Computed values

Calculations on AgMnO3 [#204] with r2SCAN+U yield a volume-normalized absorption cross section of a small nanosphere in water (400–700 nm) of 13 μm²/μm³ and a volume-normalized absorption cross section of a small nanosphere in water (700–1350 nm) of 12 μm²/μm³.

With r2SCAN meta-GGA, we obtain for La8Si5ON14 [#2] a conduction-band effective mass of 6.50 m₀.

Calculations on K2NiIO6 [#12] with r2SCAN meta-GGA yield a main component Vzz of the EFG tensor at K of 1.45 ×10²¹ V/m², an asymmetry parameter η of the K EFG tensor of 0.53, a magnitude of CQ(K) of 2.11 MHz, a K NQR frequency ν_NQR (highest line) of 1.10 MHz, a main component Vzz of the EFG tensor at Ni of -6.42 ×10²¹ V/m² and an asymmetry parameter η of the Ni EFG tensor of 0.31.

Calculations on Nb2MoMn [Pmma] with r2SCAN meta-GGA yield a volume per atom of 16 Å³ per atom.